Calculated properties

Crystal, Functional, Remark, Thermochemical threshold energy at 0 K [eV]
the gas-phase dissociative ionization e⁻ + Al(OEt)3 → Al(OEt)2⁺ (rearranged) + OEt + 2 e⁻, B2GP-PLYP-D3(BJ)//ωB97X-D3(BJ), not checked against measurements; a structure keeps a stray imaginary mode, 11.56
production of OH⁻ plus RuO2 by dissociative attachment of a free electron to vapor-phase RuO2(OH), CCSD(T)//ωB97X-D3(BJ), not checked against measurements; some of this molecule's thresholds have a large triples correction, 1.52
gas-phase reaction e + SiCl2(OH2) → H2O⁺ + SiCl2 + 2e, PBE0-D3(BJ)//ωB97X-D3(BJ), not checked against measurements, 12.90
gas-phase ion-pair formation e⁻ + ZrCl3(NEtMe) → ZrCl2(NEtMe)⁺ (rearranged) + Cl⁻ + e⁻, PBE0-D3(BJ)//ωB97X-D3(BJ), not checked against measurements, 8.01